Ti on Co's site in hcp Co (space group P63/mmc) was studied in RPBE (remark: this method missed its lab check), where its change in defect formation energy at -1.5% volumetric strain under hydrostatic deformation equals 67 meV, its change in defect formation energy at +1.5% volumetric strain under hydrostatic deformation equals -66 meV, its ΔEf at -2% biaxial strain in the (001) plane equals 113 meV, its ΔEf at +2% biaxial strain in the (001) plane equals -117 meV, its strain-induced shift in formation energy, uniaxial stress along [100], ε = -1% equals 16 meV and its strain-induced shift in formation energy, uniaxial stress along [100], ε = +1% equals -16 meV. MeNH2 adsorbed on α-cristobalite SiO2(101) with 2.4 OSiMe3 and 2.4 OH per nm² (coverage 0.61 per nm², intact) was studied in ωB97M-V//r2SCAN+rVV10 (remark: not checked against measurements; distant slab atoms move, so it may depend on the cell's size; one of several forms of this termination), where its adsorption energy E_ads (negative = exothermic) equals -0.77 eV. Within LAK on r2SCAN geometries, an O atom (bonded to 1 In, 1 Ga and 1 Zn; 2.84 Å from the defect) at an O vacancy holding two H (charge +2; as one H on metal and a hydroxyl; the missing O was bonded to 1 In, 2 Ga and 1 Zn; nearest metals Ga at 1.7 Å, Ga at 2.2 Å, In at 2.4 Å, Zn at 2.5 Å and Zn at 3.6 Å) in amorphous In-Ga-Zn-O (In:Ga:Zn = 1:2:1) (remark: such values missed their lab check; a learned potential made the glass) is found to have a ¹⁷O quadrupolar coupling constant C_Q of 4.71 MHz. Within r2SCAN+rVV10, a free-standing (100) film of 6 cation layers cut from θ (C2/m) Al2O3 (indexed on a 11.8 × 2.9 × 5.6 Å cell, 2×1 cell, with 1 × (O added as a peroxide) on each face per 33 Å² cell) (remark: not checked against measurements) is found to have a mean cation q_Bader (cation layer 1 from the surface, two-face average) of 2.50 e, a mean cation q_Bader (cation layer 2 from the surface, two-face average) of 2.51 e and a mean cation q_Bader (cation layer 3 from the surface, two-face average) of 2.51 e. gaseous ZnCl(OCH2CF3) (name: chloro(2,2,2-trifluoroethoxo)zinc) was studied in ωB97M-V//ωB97X-D3(BJ), where its energy of the optimised cation relative to the vertically ionised molecule equals -0.39 eV. atomic Cl adsorbed on bare zinc-blende ZnS(110) (coverage 0.82 per nm²) was studied in r2SCAN+rVV10 (remark: this method missed its lab check; the gap nearly closes, so it's sensitive to the cell and method), where its adsorption energy E_ads (negative = exothermic) equals -1.47 eV and its adsorption energy per half Cl2 molecule consumed, free Cl2 as reference equals -0.16 eV. Within HSE06 ΔSCF on r2SCAN geometries, a Ga atom (neighbours O at 1.83, 1.85, 1.86 and 1.89 Å; nearest metal In at 3.21 Å) in amorphous In-Ga-Zn-O (In:Ga:Zn = 10:1:1) (defect-free, quenched sample 3) (remark: not checked against measurements; a learned potential made the glass) is found to have a gallium 2p core-level binding energy minus its mean value in the film without defects of 0.08 eV. H3PO4 + SiF(OH)2(OSiF3) → SiF3(OP(O)(OH)2) + SiF(OH)3 in water (undissociated molecules at 1 mol/L in pure water, no explicit solvent) was studied in ωB97M-V/C-PCM//B3LYP-D4 (remark: checked against only a few measurements), where its G(products) − G(reactants) at 25 °C equals 21.9 kJ mol⁻¹.